DFT results

rhombohedral CdBe4SSe4 (R3m, rhombohedral); DFT-PBEsol; hole mass (harmonic mean over directions): 0.494 m_e
monoclinic C14H8O2 (P2_1/c, monoclinic), at 1 GPa; MS1 (remark: doubtful); hole mass (harmonic mean over directions): 2.389 m_e
monoclinic In3Ga3S2Te4 (Cm, monoclinic); rev-vdW-DF2; hole mass (harmonic mean over directions): 0.599 m_e
orthorhombic C4H10NO5Re (Pca2_1, orthorhombic), at 1 GPa; HSE06+D3 (remark: doubtful); hole mass (harmonic mean over directions): 8.778 m_e
monoclinic Sn2Ta2O7 (C2/m, monoclinic), +1% biaxial strain in the (001) plane; DFT-PBEsol; hole mass (harmonic mean over directions): 0.866 m_e; energy relative to the unstrained cell: 1.267 meV/atom; mean in-plane stress, positive in tension: 1.669 GPa
NaBaTiBiO6 (F-43m), +0.5% biaxial strain in the (001) plane; DFT-r2SCAN (remark: doubtful); hole mass (harmonic mean over directions): 1.341 m_e
monoclinic C5H11NO2 (P2_1/c, monoclinic); rVV10 (remark: doubtful); hole mass (harmonic mean over directions): 4.637 m_e
rhombohedral Ga4AlP5 (R3m, rhombohedral), +2.4% biaxial strain in the (0001) plane, other dimensions held; DFT-PBEsol; hole mass (harmonic mean over directions): 0.224 m_e; energy relative to the unstrained cell: 14.22 meV/atom; mean in-plane stress, positive in tension: 4.622 GPa
KNbO3 (Amm2), at 5 GPa; DFT-PBEsol (remark: doubtful); hole mass (harmonic mean over directions): 1.431 m_e
monoclinic C6H2Br4 (P2_1/c, monoclinic), on the lattice of C6H2Cl4; DFT (LDA); hole mass (harmonic mean over directions): 3.262 m_e
monoclinic In2PbCl2Br2 (C2/m, monoclinic), +1.2% biaxial strain in the (001) plane; DFT (LDA); hole mass (harmonic mean over directions): 0.704 m_e
C28H22O2S4 (P21/c), at 0.5 GPa; rVV10; hole mass (harmonic mean over directions): 1.384 m_e
β-GaN, +1.6% uniaxial strain along [110], other dimensions held; GLLB-SC; hole mass (harmonic mean over directions): 0.419 m_e; vs experimental value: unstrained GaN (wurtzite, P63mc): hole mass = 0.8 m_e (approximate)
Hf2SSe3 (P3m1); DFT-r2SCAN; hole mass (harmonic mean over directions): 0.281 m_e
tetragonal TeI4 (I4_1/amd, tetragonal), -2.4% biaxial strain in the (001) plane; rev-vdW-DF2; hole mass (harmonic mean over directions): 1.260 m_e; energy relative to the unstrained cell: 4.295 meV/atom; mean in-plane stress, positive in tension: -0.708 GPa
CdSiP2 (I-42d), -0.8% uniaxial strain along [110]; DFT-PBEsol; hole mass (harmonic mean over directions): 0.265 m_e; energy relative to the unstrained cell: 0.442 meV/atom; uniaxial stress, positive in tension: -0.849 GPa; vs experimental value: unstrained CdSiP2 (chalcopyrite, I-42d): hole mass = 0.7 m_e
monoclinic Ba2LaNbO6 (C2/m, monoclinic), +3% shear strain between [010] and [100]; DFT-r2SCAN (remark: doubtful); hole mass (harmonic mean over directions): 1.952 m_e
monoclinic C6H6IP (P2_1/m, monoclinic), -2.4% uniaxial strain along [010]; DFT (LDA); hole mass (harmonic mean over directions): 3.031 m_e
monoclinic MgCd3S2TeSe (Pm, monoclinic); DFT-PBEsol; hole mass (harmonic mean over directions): 0.281 m_e
Rb2CaCl2I2 (I4/mmm); DFT-PBEsol; hole mass (harmonic mean over directions): 1.191 m_e; shear modulus (Hill average): 7.96 GPa; Young's modulus (Hill average): 20.61 GPa; elastic constant C11: 42.38 GPa; elastic constant C12: 9.98 GPa
cubic ZrSi5N8 (F-43m, cubic), on the lattice of GeSi5N8; GFN1-xTB (tight binding) (remark: doubtful); hole mass (harmonic mean over directions): 5.078 m_e
HfTi3O8 (C222); WC (remark: doubtful); hole mass (harmonic mean over directions): 2.481 m_e
trigonal Zn4SnSiO8 (P3m1, trigonal); optPBE-vdW; hole mass (harmonic mean over directions): 1.564 m_e
monoclinic C4H9N7 (P2_1/m, monoclinic); HSE06+D3(BJ) (remark: doubtful); hole mass (harmonic mean over directions): 7.391 m_e
monoclinic CH3I (P2_1/c, monoclinic); SOGGA11; hole mass (harmonic mean over directions): 2.390 m_e
triclinic BaK2GeSSe3 (P1, triclinic), on the lattice of BaAg2GeSSe3; BEEF-vdW; hole mass (harmonic mean over directions): 1.052 m_e
orthorhombic In2O2ClBr (Pmm2, orthorhombic); rev-vdW-DF2 (remark: doubtful); hole mass (harmonic mean over directions): 0.926 m_e
orthorhombic C4H10N2O4 (P2_12_12_1, orthorhombic), -0.5% biaxial strain in the (001) plane; r2SCAN+D3(BJ); hole mass (harmonic mean over directions): 4.019 m_e
monoclinic YbYO4 (Cm, monoclinic); DFT-r2SCAN (remark: doubtful); hole mass (harmonic mean over directions): 2.030 m_e
InB3N2As2 (Pmm2); rev-vdW-DF2 (remark: doubtful: the gap is so narrow that the bands may be inverted); hole mass (harmonic mean over directions): 0.212 m_e
rhombohedral MgLa2GeO6 (R-3, rhombohedral); DFT-r2SCAN (remark: doubtful); hole mass (harmonic mean over directions): 1.681 m_e
tetragonal KRb3Li4Te4 (I4mm, tetragonal); DFT-PBEsol (remark: doubtful); hole mass (harmonic mean over directions): 0.756 m_e